DFT results

hydroxylated monoclinic HfO2(-111), with 2.3 terminal OH and 2.3 bridging OH per nm², surface Hf atom (bonded to 6 O, and to O of the adsorbate; 1.8 Å below the adsorbate-free surface's top heavy atom) beside intact adsorbed MoO2Cl2, coverage 0.76 per nm² by r2SCAN ΔSCF on r2SCAN+rVV10 geometries (remark: its lab check passed, but had no case like this; its calibration, in a metal, may not carry over; less sure for a transition metal in a compound) -> Hf 4f7/2 core-level binding energy (CLBE, from the surface's pre-adsorption vacuum level, aligned to one measured peak) 21.41 eV